Simulation summary

PBEsol run on tetragonal hafnium niobium nitride HfNbN in No. 123 finished: total magnetic moment per atom = 0.00 Bohr magnetons per atom
r2SCAN+D4 run on trigonal scandium titanium nitride ScTi2N2 in No. 164 finished: total magnetic moment per atom = 0.00 Bohr magnetons per atom
r2SCAN+rVV10 run on orthorhombic tungsten molybdenum sulfide WMoS4 in No. 59 finished: total magnetic moment per atom = 0.00 Bohr magnetons per atom
r2SCAN run on beta-Nb2C finished: total magnetic moment per atom = 0.00 Bohr magnetons per atom
revTPSS run on tetragonal Ca-Mn-Al compound CaMn2Al2 in No. 139 finished: total magnetic moment per atom = 0.00 Bohr magnetons per atom
r2SCAN+rVV10 run on alpha-GaGeTe finished: total magnetic moment per atom = 0.00 Bohr magnetons per atom
r2SCAN run on orthorhombic Cu-Au compound Cu4Au3 in No. 71 finished: total magnetic moment per atom = 0.00 Bohr magnetons per atom
rev-vdW-DF2 run on rhombohedral yttrium nitride Y2N in No. 166 finished: total magnetic moment per atom = 0.00 Bohr magnetons per atom
r2SCAN run on orthorhombic potassium uranium sulfide KUS3 in No. 62 finished: total magnetic moment per atom = 0.00 Bohr magnetons per atom
HSE06 run on rhombohedral Cu9Cd3SnSb3S13 in No. 146 finished: total magnetic moment per atom = 0.00 Bohr magnetons per atom
r2SCAN+rVV10 run on orthorhombic Hg-Sn compound HgSn6 in No. 63 finished: total magnetic moment per atom = 0.00 Bohr magnetons per atom
r2SCAN+rVV10 run on Sb4TeSe5 in P21/m finished: total magnetic moment per atom = 0.00 Bohr magnetons per atom
r2SCAN run on monoclinic BaSeF in No. 12 finished: total magnetic moment per atom = 0.00 Bohr magnetons per atom
r2SCAN+rVV10 run on rhombohedral Sb4Te4SeS in No. 166 finished: total magnetic moment per atom = 0.00 Bohr magnetons per atom
r2SCAN run on AuVO3 in Pm-3m finished: total magnetic moment per atom = 0.00 Bohr magnetons per atom
vdW-DF3-opt2 run on orthorhombic niobium selenide NbSe5 in No. 63 finished: total magnetic moment per atom = 0.00 Bohr magnetons per atom
r2SCAN+rVV10 run on tetragonal ZnSiAs2 in No. 112 finished: total magnetic moment per atom = 0.00 Bohr magnetons per atom
r2SCAN run on trigonal Pd-Cu-Zn compound PdCu5Zn6 in No. 164 finished: total magnetic moment per atom = 0.00 Bohr magnetons per atom
HSE06 run on tetragonal zinc aluminum arsenide Zn3Al2As4 in No. 121 finished: total magnetic moment per atom = 0.00 Bohr magnetons per atom
r2SCAN+rVV10 run on rhombohedral Ni2TeS3 in No. 166 finished: total magnetic moment per atom = 0.00 Bohr magnetons per atom
HSE06 run on tetragonal MgPtTeO6 in No. 102 finished: total magnetic moment per atom = 0.00 Bohr magnetons per atom
r2SCAN run on orthorhombic niobium technetium nickel boride Nb5TcNi2B6 in No. 38 finished: total magnetic moment per atom = 0.00 Bohr magnetons per atom
r2SCAN run on orthorhombic ruthenium aluminum boride RuAlB in No. 63 finished: total magnetic moment per atom = 0.00 Bohr magnetons per atom
r2SCAN run on tetragonal vanadium sulfide VS2 in No. 119 finished: total magnetic moment per atom = 0.33 Bohr magnetons per atom